[HISS] amorphous InGaZnO4 (cooled at 3 K/ps) (remark: a learned potential made the glass; larger cells give narrower gaps): computed bandgap with tail states included = 3.52 eV
[HSE06 ΔSCF on r²SCAN+rVV10 geometries] silanol-terminated SiO2 (α-cristobalite, (101) face) with 4.9 single ≡Si–OH sites per nm², C atom (bonded to 3 H and C; one of 4 alike) of intact adsorbed Hf(OEt)4, adsorption density 0.61 nm⁻² (remark: its lab check passed, but had no case like this; at best metastable, as a reacted form is lower): C 1s XPS binding energy referred to the vacuum level of the surface before adsorption and calibrated to a single measured peak = 290.12 eV
[RPBE//r²SCAN+rVV10] fluorinated α-Al2O3(0001) with 10.2 F/nm², ligand transfer F* + SiCl2(CH3)2 → Cl* + SiFCl(CH3)2, which hands Cl to a top Al atom (originally bonded to 2 O and 2 F), lateral cell area of 1.37 nm² (remark: r2SCAN+rVV10 missed its lab check on barriers; the starting site has a lower form): energy barrier from the adsorbed state = 0.59 eV, TS energy relative to separated reactants = 0.81 eV, backward barrier from the adsorbed product state = 0.31 eV, Ea,overall (largest rise from any state to a later one, incl. desorption) = 0.81 eV
[DD-r²SCAN] diamond cubic silicon (space group Fd-3m, #227), C–Zn complex (C_Si–Zn_Si), total magnetic moment 1 μB for q = -1 and 0 μB for q = -2 (remark: such values missed their lab check): vertical emission energy for radiative capture of an electron by the defect in charge state -1 = 0.33 eV, vertical absorption energy for exciting an electron from the defect at charge -2 to the conduction band = 0.62 eV, photon energy of vertical emission on hole capture at charge -2, if radiative = 0.53 eV, vertical photoionisation energy for hole release from charge state -1 = 0.82 eV
[rev-vdW-DF2] Pt(MeCp)Me3 adsorbed on bare C54-TiSi2(001), 0.64 intact molecules per nm² (remark: not checked against measurements; partly dissociated, with a bond stretched by over 18%; the thin slab distorts; the surface is metastable, as it has a lower form; at best metastable, as a reacted form is lower in r2SCAN+rVV10): electronic adsorption energy ΔE_ads, exothermic negative = -2.94 eV
[PBEsol] AuCu3-type LuGa3 (remark: not checked against measurements): square of the Drude plasma energy, (ħω_p)² = 54.1 eV²
[transition-state theory on optB88-vdW//r²SCAN+rVV10] amorphous HfO2 with 6.7 OH/nm², reaction HfCl4 → HfCl3* + Cl* at a full inhibitor layer of 2,2,6,6-tetramethyl-3,5-heptanedione (enol) (bound by Hthd + OH* → C11H19O2* + H2O; 1.7 per nm²), less one molecule per cell,, in-plane cell area 1.19 nm², pressure of the gas 10 Pa (remark: not checked against measurements; one patch of a glass that a learned potential made; with estimated vibrations): base-10 logarithm of the unimolecular rate constant from the adsorbed state in s⁻¹ at 250 °C = 8.8
[HSE06+rVV10 on r²SCAN+rVV10 geometries] one W atom on free-standing pristine graphene, at 4% biaxial tension (remark: the same calculation in r2SCAN+rVV10 missed its lab check): binding energy at the most stable site, relative to the free atom (positive = bound) = 0.80 eV, energy at the top of the pass-through barrier, relative to the atom far from the sheet = 2.99 eV
[transition-state theory on ωB97M-V//PBE0-D3(BJ)] gas-phase reaction Zr(MeCp)2Me(OMe) → Zr(MeCp)2HMe + HCHO (remark: not checked against measurements; the saddle lies below the separated products): lg(k∞/s⁻¹) at T = 200 °C = -13.2, lg(k∞/s⁻¹) at T = 300 °C = -8.7, lg(k∞/s⁻¹) at T = 400 °C = -5.6
[r²SCAN+rVV10] bare Ru(0001), reaction [C4H9S]* + Ru(dmbd)(CO)3 → [C4H9S]Ru(dmbd)(CO)2* + CO (Ru(dmbd)(CO)3 = tricarbonyl(2,3-dimethylbutadiene)ruthenium) at a full inhibitor layer of butanethiol (bound by BuSH → C4H9S* + ½ H2; 5.7 per nm²), 1.57 nm² cell (remark: not checked against measurements; from a constrained structure, not a true saddle): TS energy relative to separated reactants = 5.90 eV, reaction barrier from the adsorbed state = 6.40 eV
[PBEsol] solute O at a Σ = 3 (110) twist boundary in BCC Mo, solute concentration at the boundary of 1 atom/0.84 nm² (remark: only its sign in r2SCAN was checked against measurements): solute-induced change in the work of separation per solute atom in the Rice-Wang model, lowest-energy site on either fracture surface (negative = embrittling) = -2.63 eV
[optB88-vdW//rev-vdW-DF2] reaction TaF5* + AlI3* → AlFI3* + TaF4* on the Al-terminated Al3Ta(110) surface (remark: this method puts whole depositions too far uphill; an adsorbate has partly split): surface reaction energy ΔE, each adsorbate in its own cell = 0.29 eV
[r²SCAN ΔSCF on r²SCAN+rVV10 geometries] hydroxylated monoclinic ZrO2(-111), with 4.5 bridging OH per nm², F atom (in ClF; bonded to Cl) of reacted ClF3 (split into ClF (on O) and 2 × F (on Zr)), coverage 0.75 per nm² (remark: its lab check passed, but had no case like this; other products may be lower): F 1s XPS binding energy referred to the vacuum level of the surface before adsorption and calibrated to a single measured peak = 688.06 eV
[r²SCAN+rVV10] rock-salt MgO with 1 Be for Mg in 16 formula units, (001) film at +1% biaxial strain, space group Cm, pseudocubic axes a ≤ b (remark: this method missed its lab check; r2SCAN+rVV10 missed a lab check of how strain shifts anatase's soft mode): soft TO mode frequency for E ∥ a = 411 cm⁻¹, b-axis soft-mode frequency = 411 cm⁻¹, soft-mode frequency along the c axis = 424 cm⁻¹, soft-mode share of the a-axis lattice permittivity = 0.09, soft-mode fraction of the ionic dielectric constant along b = 0.09, fraction of the c-axis ionic permittivity due to the soft mode = 0.13
[HSE06-D3(BJ)//r²SCAN+rVV10] wurtzite-type CoO(0001) surface with a bridging OH coverage of 5.7 nm⁻² (model of the native oxide of Co), reaction [C2H3O2]* + Ru(EtCp)2 → EtCp* + [C2H3O2]Ru(EtCp)* (Ru(EtCp)2 = bis(ethylcyclopentadienyl)ruthenium) at a full inhibitor layer of acetic acid (bound by AcOH + OH* → C2H3O2* + H2O; 5.7 per nm²), less one molecule per cell,, lateral cell area: 1.40 nm² (remark: not checked against measurements; from a constrained structure, not a true saddle): TS energy relative to separated reactants = 4.21 eV, reaction barrier from the adsorbed state = 5.01 eV
[r²SCAN + T-matrix and Boltzmann transport] wurtzite GaN (space group P63mc), interstitial Si, charge +4, no free-carrier scattering, 1e20 defects/cm³ (remark: this method missed its lab check on dopants that give free carriers; the defect's scattering is probably a little low): ⟨τph-def⁻¹⟩ at 1 THz (IFC perturbation only) = 0.18 ns⁻¹, ⟨τph-def⁻¹⟩ at 1.5 THz (IFC perturbation only) = 1.4 ns⁻¹, ⟨τph-def⁻¹⟩ at 2 THz (IFC perturbation only) = 12 ns⁻¹, ⟨τph-def⁻¹⟩ at 3 THz (IFC perturbation only) = 120 ns⁻¹, ⟨τph-def⁻¹⟩ at 4 THz (IFC perturbation only) = 140 ns⁻¹, ⟨τph-def⁻¹⟩ at 6 THz (IFC perturbation only) = 170 ns⁻¹
[rev-vdW-DF2] the reaction Ir(CH2CHCH2)(CO)3* + O* → Ir(CH2CCH2)(CO)3* + OH* on Ir(111) (remark: this method puts whole depositions too far uphill; a bond is so stretched that an adsorbate may be little more than its pieces; a ligand is bound by another atom than usual): surface reaction energy ΔE, each adsorbate in its own cell = -0.02 eV
[HSE06-D3(BJ)//r²SCAN+rVV10] β-Si3N4(0001) passivated by 6.0 NH2 and 6.0 NH per nm², etch step (*N)SiF3 + H2O(g) + H2O(g) → *NH + H2O(g) + SiF3(OH)(g) (H2O breaking the last Si-N back bond, with a second H2O as the proton's relay; once the site has reacted with 2 HF; the site also has a dative bond), lateral cell area of 1.50 nm² (remark: not checked against measurements; other bonds change too; the reference surface relaxed to a lower form): overall reaction energy, separated reactants to separated products = -0.15 eV
[LDA] rock salt GaN with Zn on 16.7% of the cation sites and Nb on 8.33% of the cation sites, stress-free, one quasi-random Ga36Zn8Nb4N48 cell (remark: the same calculation in r2SCAN+rVV10 missed its lab check): ΔE vs. wurtzite (B4) = 670.3 meV per formula unit
[r2SCAN] amorphous In-Ga-Zn oxide (In:Ga:Zn = 1:3:2), Zn atom (bonded to 4 O at 1.92 to 2.03 Å), defect-free, quenched sample 7 (remark: such values missed their lab check; a learned potential made the glass): nuclear quadrupole coupling constant C_Q of ⁶⁷Zn = 24.8 MHz, quadrupolar asymmetry = 0.24
[HSE06] O-deficient site (V_O) with 2 F added, close to the a-HfO2/a-In2O3 interface, 0.6 Å from interface 1 on the amorphous In2O3 side (remark: one site in one model; a lower structure may be missing; not checked against measurements): DFT reaction energy of passivation against F2 molecules, EF at mid-gap in amorphous In2O3 (negative values exothermic) = -4.84 eV, energy of the passivation reaction with 2 HF that releases H2 (negative = exothermic), EF at midgap of amorphous In2O3 = 0.97 eV
[rev-vdW-DF2] surface reaction C2H5_ads → CH3_ads + CH2_ads on TaSi2(10-12), Si termination: C···C distance in the TS, breaking bond = 2.10 angstrom, rigid-slab imaginary frequency at the first-order saddle point, given as a positive number = 539 cm⁻¹, Bader charge on the adsorbate in the transition state (net) = -0.78 e, ZPE correction to Ea,fwd = -0.08 eV
[RPBE//rev-vdW-DF2] surface step CH3CH(CH)NC(CH3)NCH(CH3)CH3* + O* → CH3CH(CH)NC(CH3)NCH(CH2)CH3* + OH* on the (0001) face of cobalt: barrier height from the separately adsorbed reactants = 1.53 eV
[optB88-vdW//rev-vdW-DF2] decomposition of adsorbed SiFI2 to adsorbed SiI2 and adsorbed F on the silicon-terminated (10-11) face of hexagonal MoSi2 (remark: the same calculation in rev-vdW-DF2 missed its lab check; an adsorbate has partly split): forward barrier Ea,fwd, referenced to the adsorbed reactant = 0.69 eV